First-principles data

| compound | symmetry | functional | result |
|---|---|---|---|
| Ni2RhB | Cmcm | DFT (r2SCAN) | saturation magnetization 0.16 T; P(E_F) -40 % |
| Ta5Mn6Al | Immm | DFT (r2SCAN) | saturation magnetization 0.12 T; P(E_F) -79 % |
| Y3Co8Zn | R3m | DFT (r2SCAN) | saturation magnetization 0.67 T; P(E_F) -53 % |
| VCoNiRh | Pmmm | DFT (r2SCAN) | saturation magnetization 0.21 T; P(E_F) -86 % |
| Na3CrTi2Te6 | C2/m | r2SCAN+rVV10 | saturation magnetization 0.18 T |
| Y2Ni4RuGa3 | P-4m2 | DFT (r2SCAN) | saturation magnetization 0.001 T; P(E_F) -2 % |
| CrNi6Au | P4/mmm | DFT (r2SCAN) | saturation magnetization 0.32 T; P(E_F) -38 % |
| Cs3UPu2Se6 | C2/m | r2SCAN+rVV10 | saturation magnetization 0.37 T |
| C26H24CuN6O6 | P-1 | r2SCAN+rVV10 | saturation magnetization 0.019 T |
| CeH2I3 | P-1 | r2SCAN+rVV10 | saturation magnetization 0.053 T |
| CaLa12Ni6 | Im-3 | DFT (r2SCAN) | saturation magnetization 0.034 T; P(E_F) 4 % |
| Ba6Au2Al | Immm | DFT (r2SCAN) | saturation magnetization 0.008 T; P(E_F) -8 % |
| Cs2LiNiCl6 | P-3m1 | r2SCAN+U+rVV10 | saturation magnetization 0.046 T; P(E_F) 100 % |
| NaV3(SO4)2(OH)6 | R-3m | r2SCAN+U | saturation magnetization 0.27 T |
| Ca5Au2Sb | I4/mcm | DFT (r2SCAN) | saturation magnetization 0.020 T; P(E_F) 18 % |
| NbRuRhAu | Pmmm | DFT (r2SCAN) | saturation magnetization 0.065 T; P(E_F) -5 % |